Calculated properties

Crystal & Symmetry & Method & Average distance from the K site to its 8 nearest neighbors [angstrom] \\
\hline
monoclinic AlKTe2 & #15 & DFT (r2SCAN) & 3.796 \\